{"compound": "SSe7TiZr3", "space_group": "P3m1, No. 156", "system": "+1.2% equibiaxial strain in (0001)", "method": "HSE06+D3", "calculated smallest direct gap [eV]": 0.968, "energy relative to the unstrained cell [meV/atom]": 3.101, "mean in-plane stress, positive in tension [GPa]": 1.637}
{"compound": "Br2CoCuI2", "space_group": "P1, No. 1", "method": "LDA", "density of states within about 0.4 eV of the Fermi level [states/eV per atom]": 0.866, "largest spin moment on one atom [μB]": 2.300}
{"compound": "intermetallic CoPt5", "space_group": "C2/m, No. 12", "system": "pressure: 16 GPa", "method": "AM05", "net moment [μB per atom]": 0.53}
{"compound": "cesium silver bismuth bromide (Cs2AgBiBr6)", "space_group": "Fm-3m, No. 225", "system": "(111) plane strained biaxially by +3%, remaining dimensions unchanged", "method": "GGA-PBEsol", "mean electronic relative permittivity": 5.161, "long-wavelength refractive index (mean over directions)": 2.272, "birefringence (extraordinary less ordinary index)": -0.004}
{"compound": "ClFYb", "space_group": "P4/nmm, No. 129", "system": "pressure: 12 GPa", "method": "Hartree-Fock", "reflectance at 589 nm [%]": 4.898, "refractive index at 589 nm": 1.568, "extinction coefficient at 589 nm": 0.000, "refractive index at 193 nm": 1.609, "extinction coefficient at 193 nm": 0.000}
{"compound": "intermetallic Rh3Zn", "space_group": "Imm2, No. 44", "method": "GGA-PBEsol", "volume [Å³ per atom]": 13.4}
{"compound": "yttrium nitride (Y4N3)", "space_group": "R-3m, No. 166", "system": "pressure: 8 GPa", "method": "r²SCAN", "volume [Å³ per atom]": 16.3}
{"compound": "L12 Pd3Ti", "system": "uniaxial [111] strain of -3.6%", "method": "LDA", "density of states within about 0.2 eV of the Fermi level [states/eV per atom]": 0.542, "mean Fermi velocity [10⁵ m/s]": 2.241, "energy relative to the unstrained cell [meV/atom]": 20.63, "uniaxial stress, positive in tension [GPa]": -13.36}
{"compound": "intermetallic PuPt", "space_group": "Cmcm, No. 63", "method": "MACE-MPA-0 (machine-learned potential)", "volume [Å³ per atom]": 22.8}
{"compound": "tetragonal InTe", "space_group": "I4/mcm, No. 140", "system": "uniaxial [001] strain of +1.6%", "method": "r²SCAN", "mean transverse strain [%]": -0.414}
{"compound": "Pt2In", "space_group": "Fm-3m", "system": "at 15 GPa", "method": "rVV10", "density of states within about 0.2 eV of the Fermi level [states/eV per atom]": 0.297, "mean Fermi velocity [10⁵ m/s]": 9.419}
{"compound": "AlO8RbSe2", "space_group": "P-3m1, No. 164", "system": "pressure: 8 GPa", "method": "optB88-vdW", "remark": "doubtful", "hole mass (harmonic mean over directions) [m_e]": 2.731}
{"compound": "intermetallic Ni3In2Bi", "space_group": "P6/mmm, No. 191", "system": "(0001) plane strained biaxially by +2.25%, remaining dimensions unchanged", "method": "GGA-PBEsol", "density of states within about 0.2 eV of the Fermi level [states/eV per atom]": 0.743, "energy relative to the unstrained cell [meV/atom]": 13.82, "mean in-plane stress, positive in tension [GPa]": 5.562}
{"compound": "nickel boride (Ni5B2)", "space_group": "Cmmm, No. 65", "system": "ISPIN = 1", "method": "HSE", "density of states within about 0.4 eV of the Fermi level [states/eV per atom]": 0.537, "energy relative to the ferromagnetic start [meV per Ni atom]": 166.0}
{"compound": "C4H10N2O4", "space_group": "Pccn, No. 56", "system": "-1% equibiaxial strain in (010)", "method": "r2SCAN+D3(BJ)", "longest distance from O to its first shell of neighbours [Å]": 1.267, "strain normal to the (010) plane [%]": 0.676}
{"compound": "intermetallic CaTiIrAl", "space_group": "P4/nmm, No. 129", "system": "-1.5% equibiaxial strain in (110)", "method": "GGA-PBEsol", "volume [Å³ per atom]": 16.7}
{"compound": "BaCa3Au6Cu2", "space_group": "R3m", "method": "MACE-MPA-0 (machine-learned potential)", "remark": "without LO-TO splitting", "top optical phonon [cm⁻¹]": 174}
{"compound": "CuPTe3", "space_group": "P4_2/mnm, No. 136", "method": "MACE-MPA-0 (machine-learned potential)", "lowest optical phonon at the zone centre (negative if imaginary) [cm⁻¹]": 18.00}
{"compound": "Rb4SeTe3", "space_group": "Pm, No. 6", "method": "HSE", "shortest distance from Rb to its first shell of neighbours [Å]": 3.500, "longest distance from Rb to its first shell of neighbours [Å]": 4.257}
{"compound": "lithium actinium arsenide (Li3AcAs2)", "space_group": "P-3m1, No. 164", "method": "N12-SX", "calculated smallest direct gap [eV]": 1.314, "hole mass (harmonic mean over directions) [m_e]": 0.322}
{"compound": "intermetallic CoPt2Ni5", "space_group": "Cmmm, No. 65", "method": "EAM (force field)", "shear modulus (Hill average) [GPa]": 66.29, "Young's modulus (Hill average) [GPa]": 179.6, "Poisson's ratio (Hill average)": 0.355, "longitudinal speed of sound in a polycrystal [km/s]": 4.695, "transverse speed of sound in a polycrystal [km/s]": 2.227, "elastic Debye temperature [K]": 330.2}
{"compound": "intermetallic Pd3CoPtNi7", "space_group": "Pmm2, No. 25", "method": "r²SCAN", "density [g/cm³]": 11.12, "mean distance to the nearest neighbour [Å]": 2.551, "lattice constant a [Å]": 3.663, "lattice constant b [Å]": 3.714, "lattice constant c [Å]": 10.80, "mean distance from the Pd site to its 12 nearest neighbours [Å]": 2.587}
{"compound": "nickel phosphide (Ni3P2)", "space_group": "P-4m2, No. 115", "system": "uniaxial ε_[100] = +3%, ε⊥ = 0", "method": "PBEsol+DMFT", "largest lasting moment of a d shell in the paramagnet [μB]": 0.077, "largest instantaneous moment of a d shell [μB]": 1.025, "mass enhancement of the quasiparticles": 1.235}
{"compound": "intermetallic Ni3PdPt4Ga4", "space_group": "Cm, No. 8", "method": "SevenNet-l3i5 (machine-learned potential)", "energy of formation [eV per atom]": -0.42}
{"compound": "K2MgSe4Si", "space_group": "I-42m, No. 121", "method": "GGA-PBEsol", "remark": "without LO-TO splitting", "top optical phonon [cm⁻¹]": 432}
{"compound": "Li2NaS2Se2Ta", "space_group": "Fmm2, No. 42", "method": "r²SCAN", "mean electron mass [electron masses]": 1.03}
{"compound": "Ag2PSbSr2", "space_group": "P-6m2, No. 187", "system": "+3% equibiaxial strain in (10-10)", "method": "BEEF-vdW", "density of states within about 0.2 eV of the Fermi level [states/eV per atom]": 0.041}
{"compound": "Lu6N2O3", "space_group": "C2/m, No. 12", "system": "+1.5% equibiaxial strain in (100)", "method": "r²SCAN", "longest distance from Lu to its first shell of neighbours [Å]": 2.407, "strain normal to the (100) plane [%]": -0.916}
{"compound": "Cd2SSe", "space_group": "P3m1, No. 156", "method": "r2SCANh", "calculated band gap [eV]": 1.76}
{"compound": "barium thallium niobium oxide (Ba2TlNbO6)", "space_group": "R-3, No. 148", "method": "GGA-PBEsol", "volume [Å³ per atom]": 14.7}
{"compound": "scandium silicide (ScSi2)", "space_group": "Cmcm, No. 63", "system": "fixed ScGe2 cell", "method": "r²SCAN", "mean distance to the nearest neighbour [Å]": 2.644, "mean distance from the Si site to its 8 nearest neighbours [Å]": 2.789}
{"compound": "manganese telluride (MnTe2)", "space_group": "R-3m, No. 166", "system": "-0.8% equibiaxial strain in (0001)", "method": "rMS-RPBEl", "density of states within about 0.2 eV of the Fermi level [states/eV per atom]": 0.435, "spin polarisation near the Fermi level [%]": 59.86, "largest spin moment on one atom [μB]": 3.354, "experiment": "unstrained MnTe2 (pyrite, Pa-3): ordered moment = 5 μB (for Mn)"}